Calculated properties

formula  space group  theory  average distance from the Hf site to its 14 nearest neighbors [Å]
Hf2Mo  C2/m  r2SCAN meta-GGA  3.174